{"formula": "CrP5O15", "sg": "P21/m", "xc": "r2SCAN+U+rVV10", "mean Bader charge on chromium atoms [e]": 2.18, "mean Bader charge on phosphorus atoms [e]": 3.87, "mean Bader charge on oxygen atoms [e]": -1.44}
{"formula": "Ba1 Ca1 Ga4 O8", "sg": "Imm2", "xc": "HSE06", "calculated minimum direct band gap [eV]": 4.93, "calculated E_gap with SO coupling [eV]": 4.92}
{"formula": "fluorite-type MnF2", "xc": "r2SCAN+U", "net spin moment [μB/atom]": 0.00}
{"formula": "Cs2 F10 O1 Ru2", "sg": "P2/c", "xc": "r2SCAN", "abs(CQ) for Ru [MHz]": 58.3, "highest-frequency Ru NQR line [MHz]": 17.1, "Vzz at the O nucleus [×10²¹ V/m²]": 5.92, "(Vxx − Vyy)/Vzz at the O site": 0.06, "abs(CQ) for O [MHz]": 3.66, "highest-frequency O NQR line [MHz]": 1.10}